Computed values

one-shot HSE06 on r2SCAN+rVV10 orbitals and geometries predicts that an M-phase (P21/c) HfO2 (100) film with 6 layers of metal ions and vacuum on both sides (HCl adsorbed on both faces, 2 per 27 Å² on each) (remark: not checked against measurements; sensitive to the arrangement of H; the k-mesh can miss a band edge) has an E_vac − E_VBM averaged over both surfaces of 8.58 eV, an E_vac − E_CBM averaged over both faces of 3.45 eV and a calculated electronic band gap (counting any surface states) of 5.13 eV.
one-shot HSE06 on r2SCAN+rVV10 orbitals and geometries gives a substrate-free ZrO2 film with a thickness of 12 cation layers, cut parallel to the (011) plane of the polar Pca21 crystal (polar direction c, 38 Å² surface cell with 1 H⁺ attached to the negative face and 1 OH⁻ to the positive face) (remark: this method missed its lab check; sensitive to the arrangement of H; the k-mesh can miss a band edge) a bulk-referenced ionization potential of the positively polarized surface of 8.04 eV and a bulk-referenced ionization potential of the negatively polarized surface of 6.79 eV.